{"formula": "rhombohedral Zn3BeS4", "sg": "R3m, No. 160", "case": "temperature: 300, mass of: Be, mass: 65.4", "xc": "Boltzmann equation in r2SCAN, with Be's mass set to 65.4", "mean lattice thermal conductivity at 300 K by the Boltzmann equation in r2SCAN, with one element's mass changed [W/(m K)]": 14.41, "lattice thermal conductivity in its best direction at 300 K by the Boltzmann equation in r2SCAN, with one element's mass changed [W/(m K)]": 15.86, "lattice thermal conductivity in its worst direction at 300 K by the Boltzmann equation in r2SCAN, with one element's mass changed [W/(m K)]": 13.68, "ratio of the best direction's lattice thermal conductivity to the worst's at 300 K by the Boltzmann equation in r2SCAN, with one element's mass changed": 1.16, "mean lattice thermal conductivity with one isotope of each element at 300 K by the Boltzmann equation in r2SCAN, with one element's mass changed [W/(m K)]": 15.06, "mean width of the phonons, as a share of their frequency, at 300 K by the Boltzmann equation in r2SCAN, with one element's mass changed [%]": 1.87}
{"formula": "tetragonal Sb2OTe2(100) surface", "sg": "P4/nmm, No. 129", "xc": "r2SCAN+rVV10", "surface energy [J/m2]": 0.13}
{"formula": "Tc2CoSn3", "sg": "Cmmm", "xc": "r2SCAN", "largest atomic moment [μB]": 1.48, "magnetisation [T]": 0.00, "size of the spin polarisation at Fermi level [%]": 0.00, "lead of parallel spins over the best other order [meV per magnetic atom]": -80}
{"formula": "BiPdTe", "sg": "P213", "xc": "Eliashberg theory (on r2SCAN's linear response, with PBEsol's spin-orbit correction)", "Sommerfeld coefficient γ in r2SCAN, with any correction for spin-orbit coupling [mJ/(mol K²)]": 5.79, "superconducting temperature by anisotropic Eliashberg theory in r2SCAN, with any correction for spin-orbit coupling [K]": 0.6, "electron-phonon coupling λ in r2SCAN, with any correction for spin-orbit coupling": 0.46, "superconducting temperature by isotropic Eliashberg theory in r2SCAN, with any correction for spin-orbit coupling [K]": 0.5, "London penetration depth without defects in r2SCAN, with any correction for spin-orbit coupling [nm]": 76, "coherence length without defects in r2SCAN, with any correction for spin-orbit coupling [nm]": 791}